{"formula": "CdMgO₄Zn₂", "sg": "P3m1", "case": "-2.25% biaxial strain in the (0001) plane, other dimensions held", "xc": "MACE-MPA-0 (machine-learned potential)", "strain energy per atom [meV per atom]": 10.55, "average of the two in-plane principal stresses (tension taken as positive) [GPa]": -5.934}
{"formula": "In2GaAlN4", "sg": "I-4", "case": "-1.5% biaxial strain in the (001) plane", "xc": "GFN1-xTB (tight binding)", "strain energy per atom [meV per atom]": 2.446, "average of the two in-plane principal stresses (tension taken as positive) [GPa]": -1.796}
{"formula": "O₃PbSi", "sg": "Pm3̄m", "case": "+6.75% shear strain between [001] and [110]", "xc": "MACE-MPA-0 (machine-learned potential)", "strain energy per atom [meV per atom]": 26.05, "shear stress σs [GPa]": 11.73}
{"formula": "2H-SSeW", "case": "+1% biaxial strain in the (0001) plane", "xc": "rev-vdW-DF2", "strain energy per atom [meV per atom]": 2.882, "average of the two in-plane principal stresses (tension taken as positive) [GPa]": 2.479}
{"formula": "O₂Ti", "sg": "P3₂21", "case": "+1.6% biaxial strain in the (0001) plane", "xc": "PET-OMAD-S (machine-learned potential)", "strain energy per atom [meV per atom]": 1.990, "average of the two in-plane principal stresses (tension taken as positive) [GPa]": 1.067}
{"formula": "Sb₂Te₃", "sg": "R3̄m", "case": "+2% biaxial strain in the (0001) plane, other dimensions held", "xc": "optB88-vdW", "strain energy per atom [meV per atom]": 7.425, "average of the two in-plane principal stresses (tension taken as positive) [GPa]": 1.657}
{"formula": "FeMo₃N₄", "sg": "P2/m", "case": "+3% uniaxial strain along [010], other dimensions held", "xc": "MACE-MPA-0 (machine-learned potential)", "strain energy per atom [meV per atom]": 13.15, "tension-positive uniaxial stress [GPa]": 13.84}
{"formula": "InGa2N3", "sg": "Cm", "case": "-3% uniaxial strain along [010], other dimensions held", "xc": "PBEsol", "strain energy per atom [meV per atom]": 11.24, "tension-positive uniaxial stress [GPa]": -9.526}
{"formula": "ClCoN₂Zr", "sg": "F222", "case": "+1.2% biaxial strain in the (001) plane", "xc": "PBEsol", "remark": "doubtful", "strain energy per atom [meV per atom]": 1.419}
{"formula": "CaCdS₃Zn", "sg": "P3m1", "case": "-2% biaxial strain in the (0001) plane", "xc": "vdW-DF-C09", "strain energy per atom [meV per atom]": 5.103, "average of the two in-plane principal stresses (tension taken as positive) [GPa]": -1.718}
{"formula": "A15 SiV₃", "case": "+3% biaxial strain in the (001) plane, other dimensions held", "xc": "PET-OMat-S (machine-learned potential)", "strain energy per atom [meV per atom]": 26.02, "average of the two in-plane principal stresses (tension taken as positive) [GPa]": 10.09}
{"formula": "A-type La₂O₃", "case": "+3% biaxial strain in the (0001) plane", "xc": "PBEsol", "strain energy per atom [meV per atom]": 18.80, "average of the two in-plane principal stresses (tension taken as positive) [GPa]": 6.141}